Simulation summary

Crystal  System  Functional  Remark  Result
Al(EtCp)Cl2 adsorbed on Al/Ir-terminated IrAl(110)  -  detailed balance with unit sticking on rev-vdW-DF2  this method missed its lab check on binding energies  log10 k_des (s⁻¹) at 200 °C -13.9; log10 k_des (s⁻¹) at 300 °C -8.1; log10 k_des (s⁻¹) at 400 °C -4.0
amorphous InGaZnO4  O atom (of a hydroxyl; neighbours Zn at 2.07 Å (which has 5 O), In at 2.30 Å (5 O); H at 0.971 Å; 0.97 Å from the defect) at interstitial H (charge -1; as a hydroxyl; nearest metals Zn at 2.4 Å, Ga at 2.4 Å, Zn at 2.5 Å, In at 2.7 Å and In at 2.8 Å)  r²SCAN  not checked against measurements; a learned potential made the glass; metals trap two of the electrons, and in HSE06 such forms are almost never as stable as charge +1; without the cell's charged background, about 0.2 eV higher per unit of positive charge; with the core hole its sign may differ  initial-state chemical shift of the O 1s binding energy from its mean in the defect-free film 0.26 eV; initial-state oxygen 1s core-electron binding energy minus that of the same atom without the defect -0.03 eV
reaction Ti(NH3)(Cp)* → Ti(Cp)* + NH3* on N/Ti-terminated TiN(100)  -  rev-vdW-DF2  this method puts whole depositions too far uphill  energy change of the surface reaction, each species adsorbed on its own 0.24 eV
wurtzite zinc(II) oxide  nearest-neighbor N_O–V_O pair, global-minimum configuration found for each charge state  HSE06  not checked against measurements  ΔEf (q = +1, EF = E_VBM) at a hydrostatic volume change ΔV/V0 = -1.5% 169 meV; ΔEf (q = +1, EF = E_VBM) at a hydrostatic volume change ΔV/V0 = +1.5% -173 meV; formation energy at -2% (001) biaxial strain relative to the unstrained crystal, charge state +1, Fermi level at the valence band maximum 276 meV; formation energy at +2% (001) biaxial strain relative to the unstrained crystal, charge state +1, Fermi level at the valence band maximum -341 meV; strain-induced shift in formation energy for the lowest-energy defect orientation, uniaxial stress along [100], -1% strain, q = +1, EF = E_VBM 52 meV; strain-induced shift in formation energy for the lowest-energy defect orientation, uniaxial stress along [100], +1% strain, q = +1, EF = E_VBM -33 meV
adsorbed CHCHCHC on Ni–Si-terminated NiSi(010) (lattice constants ordered b < a < c)  -  rev-vdW-DF2  this method missed its lab check; the surface itself rearranges  energy of formation from CH4(g) and H2(g) 3.82 eV
gas-phase dissociation Ru(chd)(CO) → Ru(CO) + chd  chd: 1,3-cyclohexadiene  PBE0-D3(BJ)//ωB97X-D3(BJ)  not checked against measurements  bond dissociation energy at 0 K 2.60 eV
gas-phase dissociative ionization e⁻ + BH(NHMe)2 → B(NHMe)2⁺ + H + 2 e⁻  -  PBE0-D3(BJ)//ωB97X-D3(BJ)  not checked against measurements  thermochemical threshold Eth(0 K) 9.83 eV
CH2CHCHC on Ru(0001)  -  rev-vdW-DF2  -  d_min(C–Ru), adsorbate C to surface Ru 2.00 Å; length of the longest C-C bond within the adsorbed species 1.45 Å; longest intra-adsorbate C-H bond length 1.10 Å
elemental silicon-I  interstitial Cu (Cu_i) diffusion, path: the lowest for long-range travel, charge +1  HSE06  the same calculation in r2SCAN missed its lab check  lowest eigenvalue of the saddle-point elastic dipole tensor relative to the orientation-averaged ground state (positive for lattice expansion) 1.5 eV; middle principal value of the elastic dipole difference between the transition state and the orientational average of the ground state, positive for expansion 2.4 eV; maximum eigenvalue of the elastic dipole difference P_saddle − ⟨Pgs⟩, with ⟨ ⟩ the average over orientations (positive = expansive) 2.4 eV
caesium-I  -  r2SCAN + Boltzmann transport with electron-phonon scattering  this method missed its lab check on Hall coefficients for a constant mean free path  ordinary low-field Hall coefficient RH at 295 K (negative for electrons) -7.47 ×10⁻¹⁰ m³/C; phonon-limited Hall mobility μH at 295 K 80 cm² V⁻¹ s⁻¹
the gas-phase ligand exchange SiCl(CH3)3 + BH3 → SiHCl(CH3)2 + BH2CH3  -  CCSD(T)//ωB97X-D3(BJ)  not checked against measurements  activation enthalpy at 298 K relative to the separated reactants on the singlet surface 59.2 kJ mol⁻¹
solid W(C4H6)(CO)4 (C4H6 has SMILES C=CC=C)  molecular solid in P-1, primitive cell of 2 formula units, assumed to pack like the corresponding chromium compound  rev-vdW-DF2  -  D_calc 2.541 g/cm3; lowest optic mode frequency at the Brillouin-zone centre 29 cm^-1